1. P-4m2 phase of Si3Ge in which boron substitutes for 12.5% of the germanium atoms (1.5×10²¹ dopants per cm³), ordered alloy, periodic array of neutral dopants, at the undoped r2SCAN lattice, no spin-orbit coupling: LAK on r²SCAN geometries (remark: the same calculation in HSE06 missed its lab check) calculated Eg(charged) − Eg(neutral) for the undoped host with as many holes in jellium 0.030 eV, hole optical effective mass (undoped host, same hole concentration, jellium background) 0.391 m0, ħω_p (unscreened, undoped host with jellium background, equal hole density) 2.31 eV
2. (01-12) face of α-AlF3 after addition of one AlF3 formula unit, reaction Al(NMe3)2* + 3 F* → AlF3(NMe3)2(g) at the added Al atom (originally bonded to 5 F), 1.92 nm² cell: rev-vdW-DF2//r²SCAN+rVV10 (remark: not checked against measurements; a state may be metastable) desorption energy of the volatile etch product 2.15 eV